DFT results

* Mo2S2SeTe [P3m1], +2% uniaxial strain along [0001], other dimensions held: PET-MAD-S 1.6+D3(BJ) (machine-learned potential) (remark: without LO-TO splitting) top optical phonon 425 cm⁻¹
* hcp palladium: CHGNet 0.3.0 (machine-learned potential) (remark: without LO-TO splitting) top optical phonon 173 cm⁻¹
* HfSi3C4 [P3m1]: PET-OMAD-S (machine-learned potential) (remark: without LO-TO splitting) top optical phonon 892 cm⁻¹
* ScSi2TaO8 [I-4]: MACE-MPA-0 (machine-learned potential) (remark: without LO-TO splitting) top optical phonon 843 cm⁻¹
* LaAu [Cmcm], -1% biaxial strain in the (001) plane: DFT-r2SCAN (remark: without LO-TO splitting) top optical phonon 124 cm⁻¹
* AgO4I [I-42m], +0.5% biaxial strain in the (001) plane: vdW-DF-C09 (remark: without LO-TO splitting) top optical phonon 660 cm⁻¹
* Pb2HfSnO6 [Amm2]: MACE-MPA-0+D3(BJ) (machine-learned potential) (remark: without LO-TO splitting) top optical phonon 744 cm⁻¹
* Y6InAlN8 [C2/m]: PET-MAD-S 1.6+D3(BJ) (machine-learned potential) (remark: without LO-TO splitting) top optical phonon 633 cm⁻¹
* Hf2SSe3 [P3m1], -1% (0001) biaxial strain: MACE-MPA-0+D3(BJ) (machine-learned potential) (remark: without LO-TO splitting) top optical phonon 311 cm⁻¹
* TaW7N8 [Fmm2]: PET-OMat-S (machine-learned potential) (remark: without LO-TO splitting) top optical phonon 591 cm⁻¹
* Ag2GeWSe6 [R3]: PET-OMat-S (machine-learned potential) (remark: without LO-TO splitting) top optical phonon 241 cm⁻¹
* CrTaC2 [P4/mmm]: MACE-MPA-0 (machine-learned potential) (remark: without LO-TO splitting) top optical phonon 507 cm⁻¹